r2SCAN+rVV10 predicts that a 3-atom Ru cluster on the bare GaN(10$\bar{1}$0) surface (unreacted with the surface) (remark: this method missed its lab check; the flat form isn't level) has an energy of the heaped or upright form less the flat-lying form of 0.60 eV.

rev-vdW-DF2 gives Au_6 on α-cristobalite SiO$_{2}$(101) with 4.9 F/nm² (unreacted with the surface) (remark: the same calculation in r2SCAN+rVV10 missed its lab check; the flat form isn't level) an energy of the heaped or upright form less the flat-lying form of 0.04 eV.

r2SCAN+rVV10 predicts that Zn_6 on clean monoclinic HfO$_{2}$($\bar{1}$11) (unreacted with the surface) (remark: this method missed its lab check) has an energy of the heaped or upright form less the flat-lying form of 0.11 eV.

DFT-PBEsol predicts that a 6-atom Sn cluster on Ti(0001) (unreacted with the surface) (remark: the same calculation in r2SCAN+rVV10 missed its lab check; the program warned about an electronic state; the slab's magnetism may be an artefact) has an energy of the heaped or upright form less the flat-lying form of 0.71 eV.

DFT-PBEsol gives copper cluster containing 3 atoms, supported on ruthenium(0001) (unreacted with the surface) (remark: the same calculation in r2SCAN+rVV10 missed its lab check) an energy of the heaped or upright form less the flat-lying form of 1.68 eV.

r2SCAN+rVV10 gives Au_6 cluster on the clean Ta-terminated θ-TaN(0001) surface (unreacted with the surface) (remark: this method missed its lab check; a larger cell may hold a lower, longer shape; the program warned about an electronic state; the slab's magnetism may be an artefact) an energy of the heaped or upright form less the flat-lying form of 1.27 eV.

r2SCAN+rVV10 predicts that a 3-atom Cu cluster on bare TiC(100) (unreacted with the surface) (remark: this method missed its lab check) has an energy of the heaped or upright form less the flat-lying form of 0.37 eV.

DFT-PBEsol gives a 5-atom W cluster on Ag(111) (unreacted with the surface) (remark: the same calculation in r2SCAN+rVV10 missed its lab check; rests on an intact structure that is metastable against reacting with the surface) an energy of the heaped or upright form less the flat-lying form of -1.41 eV.

r2SCAN+rVV10 gives Cu3 cluster on H-terminated Si(111) (one H per top Si atom) (unreacted with the surface) (remark: this method missed its lab check; rests on an intact structure that is metastable against reacting with the surface) an energy of the heaped or upright form less the flat-lying form of -0.09 eV.

rev-vdW-DF2 gives W_3 cluster on 1L-MoTe$_{2}$ (unreacted with the surface) (remark: the same calculation in r2SCAN+rVV10 missed its lab check; the flat form isn't level) an energy of the heaped or upright form less the flat-lying form of 0.08 eV.

RPBE gives a 2-atom Cu cluster on TiN(111), with a full layer of O in the places of the next N, and H on one O in three (unreacted with the surface) (remark: the same calculation in r2SCAN+rVV10 missed its lab check; an idealized termination) an energy of the heaped or upright form less the flat-lying form of -0.43 eV.

DFT-PBEsol predicts that 4-atom Pt nanocluster on ML h-BN (unreacted with the surface) (remark: the same calculation in r2SCAN+rVV10 missed its lab check; a much lower form may have been missed; the flat form may be barely stable, or a saddle) has an energy of the heaped or upright form less the flat-lying form of -2.29 eV.

r2SCAN+rVV10 gives W_2/1T-HfS$_{2}$ (monolayer) (unreacted with the surface) (remark: this method missed its lab check; rests on an intact structure that is metastable against reacting with the surface) an energy of the heaped or upright form less the flat-lying form of 0.66 eV.

rev-vdW-DF2 gives Pt_2 cluster on graphene (unreacted with the surface) (remark: the same calculation in r2SCAN+rVV10 missed its lab check) an energy of the heaped or upright form less the flat-lying form of -0.16 eV.

DFT-PBEsol predicts that Cu_2/β-Si$_{3}$N$_{4}$(10$\bar{1}$0) with surface NH$_{2}$ and NH densities of 4.5 and 4.5 nm⁻², respectively (unreacted with the surface) (remark: the same calculation in r2SCAN+rVV10 missed its lab check; may include a change of the surface itself; an atom lies within the surface) has an energy of the heaped or upright form less the flat-lying form of 0.22 eV.

rev-vdW-DF2 predicts that W_5 cluster on 1L-WSe$_{2}$ (unreacted with the surface) (remark: the same calculation in r2SCAN+rVV10 missed its lab check) has an energy of the heaped or upright form less the flat-lying form of -2.43 eV.

RPBE gives a 5-atom Rh cluster on the bare NiAl(110) surface (unreacted with the surface) (remark: the same calculation in r2SCAN+rVV10 missed its lab check) an energy of the heaped or upright form less the flat-lying form of 1.14 eV.

DFT-PBEsol gives a 6-atom Co cluster on the bare RuO$_{2}$(110) surface (unreacted with the surface) (remark: the same calculation in r2SCAN+rVV10 missed its lab check; the slab's magnetism may be an artefact) an energy of the heaped or upright form less the flat-lying form of -0.11 eV.

RPBE predicts that cobalt cluster containing 5 atoms, supported on molybdenum(110) (unreacted with the surface) (remark: the same calculation in r2SCAN+rVV10 missed its lab check; its magnetic state differs between methods) has an energy of the heaped or upright form less the flat-lying form of 0.61 eV.

RPBE predicts that cluster of 5 Rh atoms on Rh(111) (unreacted with the surface) (remark: the same calculation in r2SCAN+rVV10 missed its lab check; its magnetic state differs between methods) has an energy of the heaped or upright form less the flat-lying form of 0.68 eV.

RPBE gives iridium cluster containing 5 atoms, supported on cobalt(0001) (unreacted with the surface) (remark: the same calculation in r2SCAN+rVV10 missed its lab check; a larger cell may hold a lower, longer shape; rests on an intact structure that is metastable against reacting with the surface) an energy of the heaped or upright form less the flat-lying form of 0.83 eV.

DFT-PBEsol gives Ir_6/1T-PtSe$_{2}$ (monolayer) (unreacted with the surface) (remark: the same calculation in r2SCAN+rVV10 missed its lab check; rests on an intact structure that is metastable against reacting with the surface; the program warned about an electronic state) an energy of the heaped or upright form less the flat-lying form of -0.55 eV.

r2SCAN+rVV10 predicts that 5-atom Ta cluster on clean W$_{2}$N(001) in the tetragonal β-Mo$_{2}$N structure type (unreacted with the surface) (remark: this method missed its lab check; rests on an intact structure that is metastable against reacting with the surface; the slab's magnetism may be an artefact; the surface is metastable, as it has a lower form) has an energy of the heaped or upright form less the flat-lying form of 0.45 eV.

RPBE predicts that platinum cluster containing 4 atoms, supported on iridium(111) (unreacted with the surface) (remark: the same calculation in r2SCAN+rVV10 missed its lab check; a larger cell may hold a lower, longer shape) has an energy of the heaped or upright form less the flat-lying form of 0.64 eV.

DFT-PBEsol gives a 3-atom Sb cluster on the bare AlN(10$\bar{1}$0) surface (unreacted with the surface) (remark: the same calculation in r2SCAN+rVV10 missed its lab check) an energy of the heaped or upright form less the flat-lying form of 1.43 eV.

r2SCAN+rVV10 predicts that a 4-atom Cu cluster on bare α-Al2O3(0001) (unreacted with the surface) (remark: this method missed its lab check; the flat form isn't level) has an energy of the heaped or upright form less the flat-lying form of 0.51 eV.

DFT-PBEsol gives silver cluster containing 5 atoms, supported on copper(100) (unreacted with the surface) (remark: the same calculation in r2SCAN+rVV10 missed its lab check; a larger cell may hold a lower, longer shape) an energy of the heaped or upright form less the flat-lying form of 0.64 eV.

RPBE predicts that a 5-atom Ru cluster on the bare TaC(100) surface (unreacted with the surface) (remark: the same calculation in r2SCAN+rVV10 missed its lab check) has an energy of the heaped or upright form less the flat-lying form of -0.30 eV.

DFT-PBEsol gives Cu_6 on clean monoclinic ZrO$_{2}$($\bar{1}$11) (unreacted with the surface) (remark: the same calculation in r2SCAN+rVV10 missed its lab check) an energy of the heaped or upright form less the flat-lying form of 0.48 eV.

r2SCAN+rVV10 gives iron cluster containing 5 atoms, supported on tungsten(110) (unreacted with the surface) (remark: this method missed its lab check) an energy of the heaped or upright form less the flat-lying form of 1.31 eV.

rev-vdW-DF2 gives Cu_5 cluster adsorbed on a freestanding MoS$_{2}$ monolayer with a top-side S vacancy concentration of 1/16 (unreacted with the surface) (remark: the same calculation in r2SCAN+rVV10 missed its lab check; the flat form isn't level) an energy of the heaped or upright form less the flat-lying form of -0.64 eV.

r2SCAN+rVV10 gives Rh_5 cluster on 1L-MoSe$_{2}$ (unreacted with the surface) (remark: this method missed its lab check; the flat form isn't level) an energy of the heaped or upright form less the flat-lying form of -0.64 eV.